DFT-r2SCAN predicts that Se substituting for P (site 2 of 6) in In2AlP3 in P3m1 (16.7% Se) has a lattice parameter a of 4.072 angstrom, a lattice parameter c of 20.80 angstrom, a mean dopant-site bond length (CN = 4) of 2.693 angstrom and a volume change per atom of 4.040 %. DFT-r2SCAN gives substitutional nickel on the copper site (Ni_{Cu}) in Ba2AuCuAs2 in P-6m2 (1 of 4 replaced) a lattice parameter a of 4.440 angstrom, a lattice parameter c of 9.256 angstrom, a mean dopant-site bond length (CN = 3) of 2.521 angstrom and a volume change per atom of -0.591 %.